{"formula": "TiRuNb2O8", "sg": "C222", "xc": "PBEsol+U", "remark": "doubtful: it includes the strain energy of another functional's geometry", "TiNbO₄–RuNbO₄ mixing energy (I-4m2 endmembers as reference) [meV atom⁻¹]": -27.33}